PET-MAD-S 1.6 (machine-learned potential) run on Cd5Hg3S5Se3 in P3m1, using the Hg3Zn5S5Se3 cell parameters (remark: without LO-TO splitting) finished: highest optical phonon frequency at Γ = 349 1/cm
DFT-PBEsol run on PtTa7 in I4/mmm, ε_[100] = -1%, uniaxial (remark: without LO-TO splitting) finished: highest optical phonon frequency at Γ = 192 1/cm
DFT-r2SCAN run on Ba2Ca2OSb2 in I4/mmm (remark: without LO-TO splitting) finished: highest optical phonon frequency at Γ = 294 1/cm
DFT-PBEsol run on Hf2Nb2In in I4/mmm (remark: without LO-TO splitting) finished: highest optical phonon frequency at Γ = 229 1/cm
MACE-MPA-0 (machine-learned potential) run on AlLuMgO4 in Imma (remark: without LO-TO splitting) finished: highest optical phonon frequency at Γ = 648 1/cm
DFT-PBEsol run on BeHgTe3Zn in Cc (remark: without LO-TO splitting) finished: highest optical phonon frequency at Γ = 454 1/cm
rVV10 run on GeSbTe3 in P21/m, at 0.5 GPa (remark: without LO-TO splitting) finished: highest optical phonon frequency at Γ = 169 1/cm
DFT-PBEsol run on Ni2W in Cmcm (remark: without LO-TO splitting) finished: highest optical phonon frequency at Γ = 277 1/cm